HSE06 on r2SCAN geometries run on InGaZnO4 in a low-density amorphous state at 5.24 g/cm³, O atom (bonded to 2 In, 1 Ga and 1 Zn; 2.97 Å from the defect) at an O vacancy holding two H (charge +2; as one H on metal and a hydroxyl; the missing O was bonded to 2 In and 2 Zn; nearest metals In at 2.0 Å, In at 2.2 Å, Zn at 2.2 Å, Zn at 2.3 Å and Ga at 3.4 Å) (remark: such values missed their lab check; a learned potential made the glass) finished: ¹⁷O quadrupolar coupling constant C_Q = -2.44 MHz